Calculated properties

bare (001) surface of monoclinic HfO₂, Cl atom (in ClF; bonded to F, and to O of the surface) of reacted ClF3 (split into ClF (on O) and 2 × F (on Hf)), adsorbed at an areal density of 0.95/nm² | PBEsol ΔSCF on r2SCAN+rVV10 geometries (remark: not checked against measurements; the surface is metastable, as it has a lower form; other products may be lower; less sure, as electrons probably drifted into a level that the hole pulls down) | Cl 2p3/2 BE shift from Cl with 3 bonded F neighbors in ClF₃ vapor -3.39 eV
TaB2 (P6/mmm), V migration by the vacancy mechanism, on Ta's site, paired with a vacancy of Ta | DFT (r2SCAN) (remark: not checked against measurements; the ideal crystal is unstable in this method) | impurity–vacancy binding energy (positive if attractive) -0.02 eV
non-crystalline Ga-Zn oxide of metal composition Ga:Zn = 1:1, Ga atom (bonded to 5 O; 3.69 Å from the defect) at an O vacancy (charge 0; the missing O was bonded to 2 Ga and 1 Zn; nearest metals Zn at 1.5 Å, Ga at 1.6 Å, Ga at 2.5 Å, Zn at 3.0 Å and Ga at 3.3 Å) | DFT (r2SCAN) (remark: such values missed their lab check; a learned potential made the glass) | ⁷¹Ga quadrupolar coupling constant C_Q -21.2 MHz | η (EFG) 0.58
InAlP2 (P-4m2), Te on P's site, in the growth that favours it most, with chemical potentials relative to the elements of -0.38 eV for Te and -0.18 eV for P | r2SCAN with HSE06 band edges (remark: not converged with the cell's size; not checked against measurements) | defect formation energy ΔH_D,q (q = +1, E_F = E_V) -0.39 eV | E_form (E_F at midgap) 0.74 eV
F₂ on chlorinated rutile TiO₂(110) (2.6 terminal Cl and 2.6 bridging Cl per nm²), coverage 0.87 per nm², reacted: split into 2 × F (on Ti), 1 F-F bond opened | r2SCAN+rVV10 (remark: not checked against measurements; depends on the slab's thickness; other products may be lower) | adsorption energy with surface reaction, referenced to the gas-phase molecule (exothermic negative) -5.35 eV
ordered Hf₀.₅Zr₀.₅O₂ (P1̄, no. 2), Zr-site Sr (Sr_Zr), ordered alloy | DFT (r2SCAN) | r_min(Sr–O), charge state q = 0 2.28 Å | off-center displacement of Sr (charge state 0) 0.19 Å | r_min(Sr–O), charge state q = -1 2.28 Å | off-center displacement of Sr (charge state -1) 0.16 Å
reaction Ti(N(CH3)2)2Cl2* → Ti(N(CH3)2)Cl2* + N(CH3)2* on Si-terminated C54-TiSi2(111) precovered with 5.1 I per nm², periodic surface cell of 1.36 square nanometres | harmonic transition-state theory on optB88-vdW//rev-vdW-DF2 (remark: the same calculation in rev-vdW-DF2 missed its lab check on clean surfaces' barriers; the surface itself rearranges; any barrier to entering the layer is left out; only an estimate, as no saddle converged; may be too fast, as any rise to the separated fragments isn't counted) | log₁₀ of the reaction probability per gas-surface collision at 300 °C, without blocking by the layer -7.9
Ta (Im-3m), Ag on Ta's site at the 1/2⟨111⟩ edge dislocation, Burgers vector 1/2⟨111⟩, line along ⟨112⟩, glide plane (110), one defect per 8.0 Å of line | DFT-PBEsol (remark: the same calculation in r2SCAN missed its lab check) | dislocation binding energy E_b (E_b > 0 means attraction) 0.17 eV
silicon–chlorine bond cleavage by HF in aqueous media on a halogen-etched silicon surface modeled as a Si(SiH₃)₃–Cl cluster, 1 extra explicit H2O, etchant concentration 1 mol/L, stepwise via adduct | ωB97M-V/SMD//B3LYP-D4 (remark: this method missed its lab check; in ωB97M-V/SMD it lies below a neighboring minimum, so is no barrier from that side) | ΔG‡(TS1) vs. separated reactants (Si–F formation + H transfer, 25 °C) 41.8 kJ/mol
amorphous phase of In-Ga-Zn-O with 1:3:6 cation stoichiometry, O atom (neighbours Ga at 1.82 Å (which has 4 O), Ga at 1.95 Å (5 O), In at 2.12 Å (6 O)), quenched structure 6, no defects, broadening of 1 eV, energy axis shifted so the ZnO peak matches experiment | LAK with a full core hole on r2SCAN geometries (remark: such values missed their lab check; a learned potential made the glass) | O K-edge absorption onset at a cross section of 0.25 Mb 532.47 eV | spectral centroid E_c of the oxygen K-edge absorption in the range 528 to 548 eV 538.75 eV | energy of the 1st of 3 peaks in the oxygen K-edge X-ray absorption spectrum 534.7 eV | E_peak (O K-edge XAS, 2nd of 3 peaks) 539.7 eV | hν at O K-edge XAS peak 3 of 3 543.6 eV
gas-phase dissociation Co(CO)2(NO)(PMe3) → Co(CO)2(PMe3) + NO | PBE0-D3(BJ)//ωB97X-D3(BJ) (remark: not checked against measurements) | bond cleavage energy at 0 K 2.10 eV
BiSbTe3 (P2/m), Sr on Bi's site, an ordered alloy | DD-RSH-CAM + a hydrogenic model with r2SCAN's band mass (remark: an unsure finite-size correction; spin-orbit coupling matters here, and is left out; this method missed its lab check) | (0/−1) charge transition level above the VBM 0.00 eV | (0/−1) charge transition level below the CBM 0.47 eV
zinc-blende GaSb, Sb-site O (O_Sb), charge state -1, off-center O, free-carrier scattering neglected, defect concentration 1×10²⁰ cm⁻³ | r2SCAN + T-matrix and Boltzmann transport (remark: this method missed its lab check on dopants that give free carriers) | mean phonon-defect scattering rate at 0.5 THz (mass perturbation only) 0.040 ns⁻¹ | mean phonon-defect scattering rate at 1 THz (mass perturbation only) 0.69 ns⁻¹ | mean phonon-defect scattering rate at 1.5 THz (mass perturbation only) 6.2 ns⁻¹ | mean phonon-defect scattering rate at 2 THz (mass perturbation only) 28 ns⁻¹ | mean phonon-defect scattering rate at 3 THz (mass perturbation only) 20 ns⁻¹
aqueous cleavage of the In-O bond of In(OH)2(H2O)-OSn(OH)3 (a cluster model of an oxide of In, Ga, Zn or Sn, such as IGZO or ITO) by F⁻, 3 additional explicit waters, etchant concentration 1 mol/L, via initial coordination of the entering group to the metal | r2SCAN-D4/SMD//B3LYP-D4 (remark: this method missed its lab check; the change with temperature is unreliable; the metal has fewer neighbors than in many solids, so may react far more easily than its film; the metal may hold too few waters; ωB97M-V's barriers on metals are below measured ones; forms with a further bridge, which can be much lower, were left out) | log₁₀(k_TST/s⁻¹) per bond (80 °C, [etchant] = 1 M) 7.0
LiNbO3-type LiO₃Ta, Ta-site Sn (Sn_Ta) | hybrid DFT (HSE06) | r_min(Sn–O), charge state q = +1 1.99 Å | off-center displacement of Sn (charge state +1) 0.13 Å
4H-CSi (P6₃mc, no. 186), complex formed by Si-site Mg and C-site P (Mg_Si–P_C), 4H polytype, charge +2, spin 3/2, on the quasi-cubic site of C and the quasi-cubic site of Si, about C3v symmetry, nucleus: C with 4 Si at 1.87 to 1.90 Å, 2.85 Å from the atom with the most spin, mean of 6 alike | r2SCAN on HSE06 geometries (remark: in a test radical the isotropic part was over 25% off the all-electron value) | carbon-13 contact hyperfine coupling 5.31 MHz | dipolar part of the ¹³C hyperfine interaction, (A∥ − A_iso)/2 2.46 MHz